First-principles data

- B3-type AlN with Er at 16.7% cation-site occupancy, zero pressure, one Al40Er8N48 SQS: PBEsol (remark: not checked against measurements) a 4.508 angstrom